Simulation summary

CaMnOS(1 0 0) surface (No. 36), 5.6 Å film
functional: r²SCAN+rVV10
remark: not the ground state
largest spin moment on one atom: 4.045 μB

Hf₂S₃(0 1 0) surface (No. 12), 15.9 Å film
functional: r2SCAN
density of states within about 0.2 eV of the Fermi level: 0.373 states/eV per atom

EuMgAl₃ (No. 22)
functional: PET-OMat-S (machine-learned potential)
volume: 22.6 Å³/atom

PtGaAl₄(1 1 0) surface (No. 141), 4.2 Å film
functional: PBEsol
surface energy: 1.28 J/m2

La₅Pt₂Sn (No. 69), substitutional Sr on the La site (Sr_La) (3-fold site), 1 in 20
functional: r2SCAN
substitution energy: 0.34 eV

PdP₂S₆ (No. 5)
functional: HSE06+D3
mean spacing of the layers: 6.597 Å

sodium tetrabromogallate (No. 62), neutral Br vacancy (V_Br) (site 2 of 3), 24-atom cell
functional: r2SCAN
net spin moment of the cell: 1 μB
largest spin moment on one atom: 0.276 μB

Zr₂Rh₂Au(1 0 0) surface (No. 127), 3.7 Å film
functional: rev-vdW-DF2
remark: doubtful: it includes the strain energy of another functional's geometry
surface energy: 2.01 J/m2

ordered ZnSn₀.₂₅Ge₀.₇₅N₂ (No. 1)
functional: r2SCAN
volume: 11.9 Å³/atom

ordered In₀.₁₂₅Ga₀.₆₂₅Al₀.₂₅P (No. 6), neutral Al on the Ga site (Al_Ga) (site 1 of 5), 32-atom cell
functional: r2SCAN
mean outward shift of the defect site's first shell of neighbours: 0.001 Å
largest shift of a host atom: 0.005 Å

Fe₅Co₃PtNi(1 1 0) surface (No. 99), 5.8 Å film
functional: HSE06
work function: 4.79 eV

Cu₃VS₄ (No. 121), substitutional Ti on the vanadium site (Ti_V), 1 in 4
functional: LDA
remark: doubtful: it includes the strain energy of another functional's geometry
substitution energy: -0.92 eV

Y₂Rh₂In(0 1 0) surface (No. 71), 5.8 Å film
functional: PBEsol
surface energy: 1.55 J/m2

ZrNb₂V₃Ir₂ (No. 5)
functional: r2SCAN
mean distance from Nb to its 14 nearest neighbours: 2.917 Å
mean distance from V to its 14 nearest neighbours: 2.905 Å

Ni₇In₃ (No. 12)
functional: PBEsol
remark: doubtful: the average over energy may be far from the value at the Fermi level itself, and can even change the other way
density of states within about 0.2 eV of the Fermi level: 0.759 states/eV per atom

PbGe₂Br₆ (No. 12)
functional: mBEEF
remark: doubtful: it includes the strain energy of another functional's geometry
formation energy: -0.75 eV/atom